| Crystal | Space group | System | Method | Remark | Result | experimental value |
|---|---|---|---|---|---|---|
| MgLaAu2Zn2 | P-3m1 | - | DFT-PBEsol | - | theoretical Eg 0.00 eV | - |
| Ir2RhNi | I-4m2 | - | PET-OMat-S (machine-learned potential) | - | C44 180.5 GPa; Poisson's ratio νH in the Hill approximation 0.286; polycrystalline longitudinal sound velocity 5.332 km/s; speed of sound (shear waves, polycrystal) 2.921 km/s; θD from the mean sound velocity 407.0 K | - |
| Rb2CuBr3Cl | Amm2 | - | MACE-MPA-0 (machine-learned potential) | not the ground state | lowest Γ-point phonon frequency excluding acoustic modes (imaginary reported as negative) 43.52 cm^-1 | - |
| Hf2Ga | I4/mcm | - | HSE12+SOC | - | theoretical Eg 0.00 eV | band gap 0 eV (C16 (Al2Cu type), a metal, no gap) |
| Zn2AsI | I-42d | - | SevenNet-0 (machine-learned potential) | - | volume per atom 28.7 A^3/atom | - |
| ordered Mg0.5Zn0.5Te | P-4m2 | (100) biaxial strain, ε = +1.5% | DD-RSH-CAM | - | theoretical Eg 2.59 eV | - |
| LaYLuF3Br6 | Cm | - | r²SCAN+D3(BJ)-ATM | - | volume per atom 29.5 A^3/atom | - |
| BeZn2S2Te | P3m1 | - | DFT-PBEsol | - | formation energy from the elements -0.61 eV atom⁻¹ | - |
| Hf2CoN | Cmcm | under uniaxial strain of -2.4% in the [010] direction | PBEsol+DMFT | - | largest lasting magnetic moment of any d shell in the paramagnetic regime 0.316 μ_B; instantaneous d-shell moment (maximum over sites) 1.448 μ_B; quasiparticle mass enhancement 1.356 | - |
| SrAgIrGe2 | I-4m2 | - | DFT-HSE06 | - | volume per atom 20.1 A^3/atom | - |
| Ta2NbRu | P4/mmm | (100) biaxial strain, ε = -2.25% | SCAN | - | volume per atom 16.1 A^3/atom | - |
| MgBe3Se4 | P63mc | - | mBEEF | - | theoretical Eg 4.01 eV | - |
| Zr3TaC | Pm-3m | - | HISS | - | DOS near EF (about ±0.4 eV) 0.807 states/eV per atom | - |
| In2Te5 | I4/m | - | DFT-HSE06 | - | theoretical lowest direct band-gap energy E_dir 1.728 eV | - |
| KInO2 | P63/mmc | - | DFT (LDA) | - | C33 184.3 GPa; C44 47.39 GPa; Poisson's ratio νH in the Hill approximation 0.275; polycrystalline longitudinal sound velocity 5.775 km/s; speed of sound (shear waves, polycrystal) 3.218 km/s; θD from the mean sound velocity 443.4 K | - |
| BaSnF6 | Fm-3m | - | DFT-HSE06 | - | theoretical lowest direct band-gap energy E_dir 8.164 eV | - |
| PdAuIn2 | P-3m1 | (0001) biaxial strain, ε = -3% | HSE12 | - | DOS near EF (about ±0.2 eV) 0.403 states/eV per atom; average vF 9.959 10⁵ m/s; elastic strain energy 4.328 meV atom⁻¹; average in-plane stress (tensile positive) -0.856 GPa | - |
| AgHg2TlSe2S2 | Cm | - | HISS | - | volume per atom 27.0 A^3/atom | - |
| In2GaAlP4 | P3m1 | - | TM | - | theoretical lowest direct band-gap energy E_dir 0.994 eV | - |
| PTeSe | C2/m | - | DFT-PBEsol | - | lowest Γ-point phonon frequency excluding acoustic modes (imaginary reported as negative) 57.71 cm^-1 | - |
| In5PAs2Sb2 | C2/m | - | vdW-DF-cx | - | volume per atom 25.0 A^3/atom | - |
| TiRh2Al | P4/mmm | - | HSEsol | without LO-TO splitting | highest optical phonon frequency at Γ 381 cm^-1 | - |
| RbSrCO3F | P-6m2 | (10-10) biaxial strain, ε = -1% | DFT-PBEsol | - | static relative permittivity 7.8 | - |
| MgZnHgO3 | P2/m | under uniaxial strain of -1% in the [001] direction | DFT-r2SCAN | doubtful: two programs disagree under PBEsol | shortest Hg nearest-neighbour distance 1.983 angstrom; distance from mercury to the furthest atom in its first coordination sphere 1.984 angstrom | - |